First-principles data

* c-BN, carbon–hydrogen complex (C_B–H_i), -2 charge state, slightly distorted from Cs to C1 symmetry: HSE06 at r²SCAN's lattice bond length r(H–C) in the defect centre 1.032 angstrom